Simulation summary

Q: What does r2SCAN+rVV10 give for Hf(MeCp)2Me(OMe) adsorbed on Mo(110), with half a layer of O in threefold hollows (2×1) (coverage 0.55 per nm², reacted: split into HfC13H17O (on Mo and O) and CH3 (on Mo), 1 Hf-C bond opened) (remark: not checked against measurements; other products may be lower)?
A: The reactive adsorption energy E_ads vs. gas-phase adsorbate (more negative = stronger binding) is -2.48 eV.

Task: estimate the r2SCAN+rVV10 result for adsorbed AlCl3 on a bare monoclinic HfO2 (001) surface (coverage 0.95 per nm², reacted: split into AlCl2 (on Hf and O) and Cl (on Hf), 1 Al-Cl bond opened) (remark: not checked against measurements; counts from the monomer, though the vapour can be largely dimers; the surface is metastable, as it has a lower form; other products may be lower).
Answer: reactive adsorption energy E_ads vs. gas-phase adsorbate (more negative = stronger binding) -5.08 eV

Task: estimate the ωB97M-V//r2SCAN+rVV10 result for HCl/hydroxylated m-ZrO2(-111), bridging OH density 4.5 nm⁻² (coverage 0.75 per nm², reacted: split into Cl (on Zr) and H (on O), 1 Cl-H bond opened) (remark: not checked against measurements).
Answer: reactive adsorption energy E_ads vs. gas-phase adsorbate (more negative = stronger binding) -1.81 eV

Q: What does HSE06-D3//r2SCAN+rVV10 give for HI adsorbed on Si(100)-(2×1), with one OH and one H on each dimer, and every OH on the same side of the row (coverage 0.85 per nm², reacted: split into I (on Si) and H (on Si), 1 I-H bond opened) (remark: not checked against measurements; other products may be lower)?
A: The reactive adsorption energy E_ads vs. gas-phase adsorbate (more negative = stronger binding) is -0.63 eV.

Task: estimate the r2SCAN+rVV10 result for Zr(NMe2)4 adsorbed on α-cristobalite SiO2(101) with 4.9 single silanols per nm² (coverage 0.61 per nm², reacted: ZrC8H26N4 (with H2 from the surface, on O)) (remark: this method missed its lab check; other products may be lower).
Answer: reactive adsorption energy E_ads vs. gas-phase adsorbate (more negative = stronger binding) -2.85 eV

Q: What does vdW-DF2 give for Br2 adsorbate on the clean (0001) surface of cobalt (coverage 1.19 per nm², reacted: split into 2 × Br (on Co), 1 Br-Br bond opened) (remark: the same calculation in r2SCAN+rVV10 missed its lab check)?
A: The reactive adsorption energy E_ads vs. gas-phase adsorbate (more negative = stronger binding) is -3.64 eV.

Task: estimate the HSE06-D3//r2SCAN+rVV10 result for F2 precursor or gas species adsorbed on hydroxylated anatase TiO2(001), terminal OH site density 4.7/nm² (coverage 0.78 per nm², reacted: split into 2 × F (on Ti), 1 F-F bond opened) (remark: not checked against measurements; the real surface's reconstruction is left out; other products may be lower).
Answer: reactive adsorption energy E_ads vs. gas-phase adsorbate (more negative = stronger binding) -1.94 eV

Task: estimate the rev-vdW-DF2//r2SCAN+rVV10 result for TiCl4 adsorbed on GaN(10-10), with one F on each top Ga and one H on each top N (coverage 1.01 per nm², reacted: split into TiFCl3 (with F from the surface, on F) and Cl (on Ga), 1 Ti-Cl bond opened) (remark: not checked against measurements; other products may be lower).
Answer: reactive adsorption energy E_ads vs. gas-phase adsorbate (more negative = stronger binding) -1.36 eV